When Br2Ca3O4Si [P-1] is calculated with r2SCAN+rVV10, the net magnetic moment μ is 0.00 Bohr magnetons per atom.
When F2LiNbO2 [P21] is calculated with r2SCANh, the net magnetic moment μ is 0.00 Bohr magnetons per atom.
When GaGeO6Sr2 [Fm-3m] is calculated with r2SCAN+rVV10 (remark: the magnetic order is undecided), the net magnetic moment μ is 0.10 Bohr magnetons per atom.
When Ca2O3Ti [Immm] is calculated with r²SCAN, the net magnetic moment μ is 0.00 Bohr magnetons per atom.
When CaN2W [P63/mmc] is calculated with r²SCAN, the net magnetic moment μ is 0.00 Bohr magnetons per atom.
We ran r2SCAN+U on Ba4NiO5 [Immm] and found that its net magnetic moment μ is 0.00 Bohr magnetons per atom.
We ran r²SCAN on NaBa3Pd3Si20 [Pm-3n] and found that its net magnetic moment μ is 0.00 Bohr magnetons per atom.
When AsCdHgI [Pna21] is calculated with r2SCAN+rVV10, the net magnetic moment μ is 0.00 Bohr magnetons per atom.